{"compound": "tetragonal (P42/nmc) phase of Hf0.5Zr0.5O2 doped with Y on 6.25% of cation sites, with 1.56% of the O sites vacant for charge compensation", "system": "εxx = εyy = -3% referred to the polar phase's (111) plane, this phase's own lowest-energy orientation, one SQS realization, Hf15Zr15Y2O63", "method": "r2SCAN+rVV10", "remark": "not checked against measurements; the tetragonal cell is distorted, and is tetragonal only on average", "shortest lattice parameter of the pseudocubic cell [Å]": 5.104, "pseudocubic lattice parameter bpc, with apc ≤ bpc ≤ cpc [Å]": 5.131, "longest edge of the pseudocubic cell [Å]": 5.307}